When a Ga substitutional on Hg (site 1 of 2) in Cd2HgTe3 (space group Cm) (1 out of 6) is calculated with PBEsol, the calculated energy of the lowest unoccupied state relative to the highest occupied state is 0.000 eV.